titanium tin oxide TiSn3O6 (P4/mmm), with the lattice vectors of TiPb3O6 / RPBE / calculated band-gap energy: 1.4 eV
yttrium indium aluminum nitride YIn3Al2N6 (Cm) / PBE / electron effective mass: 0.16 m_e